Simulation summary

## HBr over fluorinated c-Y2O3(111) (bixbyite, 3.1 F_br per nm²), coverage 0.52 per nm², reacted: split into Br (on Y) and H (on O), 1 Br-H bond opened
HSE06-D3//r2SCAN+rVV10 results
remark: not checked against measurements; other products may be lower
reactive adsorption energy E_ads vs. gas-phase adsorbate (more negative = stronger binding): -3.02 eV

## gallium-doped wurtzite Al0.67Sc0.33N (16.7% of cation sites), (0001) film, -3% biaxial strain, one Al24Sc16Ga8N48 SQS
r2SCAN+rVV10 results
effective CN of Al: 4.0
average bond distance of Al to its bonded neighbors: 1.884 Å
effective CN of Sc: 4.0
average bond distance of Sc to its bonded neighbors: 2.050 Å
effective CN of Ga: 4.0
average bond distance of Ga to its bonded neighbors: 1.942 Å